Crystal & Space group & Functional & Remark & Formation energy from the elements [eV per atom] \\
\hline
monoclinic Na$_4$LiSbO$_5$ & Cm & SCAN & doubtful: it includes the strain energy of another functional's geometry & -1.79 \\
hexagonal TiPo & P6$_3$/mmc & r²SCAN+SOC & doubtful: it includes the strain energy of another functional's geometry & -0.11 \\
trigonal MgYCuP$_2$ & P3m1 & r2SCAN & - & -1.07 \\
Ni4Te3SO4 & I4mm & r2SCAN & doubtful: it includes the strain energy of another functional's geometry & -0.47 \\
Ag4Hg2Ge2TeS3Se4 & P1 & r2SCAN & doubtful: it includes the strain energy of another functional's geometry & -0.23 \\
Sn4SO2Se3Te2 & Pm & PBEsol & doubtful: it includes the strain energy of another functional's geometry & -0.41 \\
monoclinic PbGe$_3$STe$_2$Se & Cm & r2SCAN & - & -0.18 \\
TaMoS4 & Pmma & rVV10 & - & -1.05 \\
orthorhombic AlGa$_2$N$_3$ & Cmc2$_1$ & r2SCAN & - & -1.02 \\
monoclinic Y$_2$Cu$_3$AlGa & Cm & r²SCAN+SOC & - & -0.41 \\
hexagonal Ti$_{12}$Al$_3$CdP$_2$ & P$\bar{6}$ & PBEsol & - & -0.52 \\
AsSeCl & C2/m & rVV10 & - & -0.47 \\
rhombohedral CaPd$_4$Ga$_2$Al & R$\bar{3}$m & PBEsol & - & -0.74 \\
orthorhombic CaMgPd & Pnma & LDA & doubtful: it includes the strain energy of another functional's geometry & -0.61 \\
monoclinic ordered Ba$_{0.25}$Sr$_{0.75}$AgAs$_{0.5}$Sb$_{0.5}$ & Cm & MACE-MPA-0 (machine-learned potential) & - & -0.77 \\
monoclinic Mg$_2$VBr$_6$ & C2/m & r²SCAN+D3(BJ) & - & -1.75 \\